Computed values

formula & space group & system & theory & remark & result \\
\hline
PtNi3Si4 & Pmc21 & - & GGA-PBE & - & density of states N(E) averaged over approximately E$_{F}$ ± 0.4 eV 0.277 states/eV per atom \\
GeTaCSn & #25 & - & GGA-PBE & without LO-TO splitting & top zone-centre optical mode 581 cm-1 \\
TaNi$_{3}$Cu$_{3}$Ga & #47 & -1.6% uniaxial strain parallel to [100] & GGA-PBEsol & - & V/N 12 Å³/atom \\
AuAgSn$_{8}$ & #21 & (001)-plane biaxial strain: -1.5% & GGA-PBEsol & - & direction-averaged in-plane stress σ$_{ip}$ (positive for tension) -1.504 GPa \\
AlOCl & - & sheet & HSE & - & VBM depth below vacuum 8.9 eV \\
Zr4WSi5 & R-3m & at 4 GPa & r²SCAN & - & ΔV/V$_{0}$ -2.883 % \\
HfTiMoN$_{3}$ & #107 & - & revTPSS & doubtful: the k-mesh, or the interpolation on it, may be too coarse & density of states N(E) averaged over approximately E$_{F}$ ± 0.2 eV 0.386 states/eV per atom \\
Mg$_{2}$SSe & #123 & +0.75% uniaxial strain parallel to [110] & LDA & - & average electron effective mass 0.31 m_0 \\
Sn3S2Se4 & R3 & - & HSE06@PBE & - & theoretical energy band gap 1.3 eV \\
Sr$_{2}$ZrTiO$_{6}$ & #87 & 3 GPa & GGA-PBEsol & - & V/N 13 Å³/atom \\
Sn$_{4}$S$_{7}$Se & #8 & (100)-plane biaxial strain: +3% & SevenNet-l3i5+D3(BJ) (machine-learned potential) & - & energy relative to the unstrained structure 15.71 meV per atom; direction-averaged in-plane stress σ$_{ip}$ (positive for tension) 3.402 GPa \\
TaNb$_{2}$TiCo$_{8}$ & #156 & - & GGA-PBE & - & total magnetic moment per atom 0.3 Bohr magnetons per atom \\
ScGaN2 & P4/mmm & - & GGA-PBE & - & ρ 5.472 g/cm³; average nearest-neighbor distance 2.207 angstrom; length of lattice vector a 3.121 angstrom; length of lattice vector c 4.446 angstrom; mean distance d$_{avg}$ of the 6 nearest atoms from the Ga site 2.212 angstrom \\
Mo$_{4}$Se$_{3}$Te$_{5}$ & #156 & - & LDA & doubtful: it includes the strain energy of another functional's geometry & formation energy -0.4 eV per atom \\
Fe2Co3Ni3 & P4mm & +3% biaxial strain in the (001) plane & RPBE & - & density of states N(E) averaged over approximately E$_{F}$ ± 0.2 eV 0.738 states/eV per atom; spin polarization P close to the Fermi level -57.44 %; max. atomic spin moment m$_{s}$ 2.712 μB \\
Sn$_{2}$SeTe & #38 & (001)-plane biaxial strain: +1.5% & PBE+rVV10L & - & energy relative to the unstrained structure 4.696 meV per atom; direction-averaged in-plane stress σ$_{ip}$ (positive for tension) 1.675 GPa \\
PdAu & #166 & - & MACE-MPA-0 (machine-learned potential) & - & V/N 17 Å³/atom \\
BaCaTi$_{2}$O$_{6}$ & #123 & (110)-plane biaxial strain: -1.6% & GGA-PBE & - & ε$_{zz}$ (z normal to the (110) plane) 0.989 % \\
Cd$_{3}$Ga$_{2}$O$_{5}$Cl$_{2}$ & #139 & - & LDA & - & formation energy -1.5 eV per atom \\
alpha′-Ag$_{3}$In & - & (111)-plane biaxial strain: +1.6% & PET-OMAD-S (machine-learned potential) & without LO-TO splitting & top zone-centre optical mode 154 cm-1 \\
GeTiO3 & R-3 & - & HSEsol & - & theoretical lowest direct band-gap energy E$_{dir}$ 2.479 eV \\
Tl$_{2}$ClI & - & 2D slab, in-plane ε$_{xx}$ = ε$_{yy}$ = +6% & LDA & without LO-TO splitting & top zone-centre optical mode 173 cm-1 \\
KNa3Ga6 & I4mm & at 4.5 GPa & AM05 & - & theoretical energy band gap 0.0 eV \\
MgSn3O4 & P4mm & - & PBE+D3(BJ) & - & average electron effective mass 0.43 m_0 \\